DFT results

* P42/nmc-phase Hf₀.₅Zr₀.₅O₂ whose cation sites are 6.25% Nb and whose anion sites are 3.12% N, unstressed, disorder represented by a single Hf₁₅Zr₁₅Nb₂O₆₂N₂ quasirandom cell: r2SCAN+rVV10 average Bader charge per Nb atom 2.73 e, average Bader charge per Hf atom 2.73 e, average Bader charge per Zr atom 2.69 e, average Bader charge per O atom -1.35 e, average Bader charge per N atom -1.57 e
* Ca/Nb co-substituted Pca2₁ Hf₀.₅Zr₀.₅O₂ (Ca on 6.25% of cation sites, Nb on 12.5% of cation sites), unstressed, disorder represented by a single Hf₁₃Zr₁₃Nb₄Ca₂O₆₄ quasirandom cell: r2SCAN+rVV10 average Bader charge per Nb atom 2.87 e, average Bader charge per Hf atom 2.73 e, average Bader charge per Zr atom 2.69 e, average Bader charge per Ca atom 1.58 e, average Bader charge per O atom -1.33 e
* monoclinic (P21/c) ZrO2 with Nb on 6.25% of the cation sites and N on 3.12% of the anion sites, stress-free, one quasi-random Zr30Nb2O62N2 cell: r2SCAN+rVV10 average Bader charge per Nb atom 2.77 e, average Bader charge per Zr atom 2.68 e, average Bader charge per O atom -1.33 e, average Bader charge per N atom -1.59 e
* tetragonal (P42/nmc) HfO2 with Nb on 12.5% of the cation sites and N on 6.25% of the anion sites, stress-free, one quasi-random Hf28Nb4O60N4 cell: r2SCAN+rVV10 average Bader charge per Nb atom 2.72 e, average Bader charge per Hf atom 2.73 e, average Bader charge per O atom -1.35 e, average Bader charge per N atom -1.57 e
* monoclinic ZrO₂ (P21/c) containing Nb substituents at 12.5% of cation sites, with charge neutrality kept by cation vacancies at 3.12% of cation sites, unstressed, disorder represented by a single Zr₂₇Nb₄O₆₄ quasirandom cell: r2SCAN+rVV10 average Bader charge per Nb atom 2.84 e, average Bader charge per Zr atom 2.68 e, average Bader charge per O atom -1.31 e
* trigonal diniobium nitride (Nb₂N) (space group P3̄1m): r²SCAN mean net Bader charge per Nb atom 0.89 e, mean net Bader charge per N atom -1.78 e
* cubic niobium carbide (NbC) (space group Fm3̄m): r²SCAN mean net Bader charge per Nb atom 1.81 e, mean net Bader charge per C atom -1.81 e
* polar orthorhombic (Pca21) HfO2 with Ba on 3.12% of the cation sites and Nb on 6.25% of the cation sites, stress-free, one quasi-random Hf29Nb2BaO64 cell: r2SCAN+rVV10 average Bader charge per Nb atom 2.88 e, average Bader charge per Hf atom 2.73 e, average Bader charge per Ba atom 1.54 e, average Bader charge per O atom -1.35 e
* (Ba, Nb) co-doped monoclinic ZrO₂ (P21/c) with 3.12% Ba and 6.25% Nb on the cation sites, unstressed, disorder represented by a single Zr₂₉Nb₂BaO₆₄ quasirandom cell: r2SCAN+rVV10 average Bader charge per Nb atom 2.88 e, average Bader charge per Zr atom 2.68 e, average Bader charge per Ba atom 1.54 e, average Bader charge per O atom -1.33 e